Computed values

orthorhombic tridymite (SiO₂) [C222₁], (110) slab, 4.4 Å thick film
functional: HSE06 hybrid DFT
electron affinity: 2.38 eV
measured: SiO2 (phase not stated): electron affinity = 0.9 eV

GeSc2Se2Te2 [Imm2], (010) surface, 5.7 Å film
functional: DFT (PBE)
electron affinity: 4.18 eV